DFT results

PET-MAD-S 1.6 (machine-learned potential) gives Hg4ZnS5 (R3m) a formation energy of -0.36 eV/atom.
rSCAN gives MgCdZn3O5 (Imm2) (remark: doubtful: it includes the strain energy of another functional's geometry) a formation energy of -1.81 eV/atom.
optB88-vdW gives La4SnSe3 (I4/mmm) (remark: doubtful: it includes the strain energy of another functional's geometry) a formation energy of -1.77 eV/atom.
DFT (PBEsol) gives PtNiSi (P3m1) a formation energy of -0.58 eV/atom.
HSE06 hybrid DFT gives HgInAsSe (R3m) (remark: doubtful: it includes the strain energy of another functional's geometry) a formation energy of -0.36 eV/atom.
r2SCAN meta-GGA gives Sr2Ga2Al2Te5S3 (P1) a formation energy of -1.14 eV/atom.
DFT (PBEsol) predicts that CdZnGeO4 (Pmc21) has a formation energy of -1.35 eV/atom.
RPA@r²SCAN predicts that B2AsSb (R3m) has a formation energy of 0.10 eV/atom.
r²SCAN+D3(BJ)-ATM gives In5B2PSb6 (R3m) (remark: doubtful: it includes the strain energy of another functional's geometry) a formation energy of 0.12 eV/atom.
PET-MAD-S 1.6 (machine-learned potential) gives Sr3MgN (Pm-3m) a formation energy of -0.37 eV/atom.
r2SCAN meta-GGA gives Sn4SiGe3 (R3m) a formation energy of 0.11 eV/atom.
PET-OMat-S+D3(BJ) (machine-learned potential) predicts that arsenopyrite-type RuSbTe has a formation energy of -0.36 eV/atom.
r²SCAN-L predicts that Sn2SiGe3 (Cm) (remark: doubtful: it includes the strain energy of another functional's geometry) has a formation energy of 0.06 eV/atom.
HSE06 hybrid DFT gives Ir3In (Pm-3m) a formation energy of 0.07 eV/atom.
r2SCAN meta-GGA gives NaSe3 (Imm2) a formation energy of -0.47 eV/atom.
r²SCAN+rVV10 gives SrCaPbSnO6 (Pc) a formation energy of -2.28 eV/atom.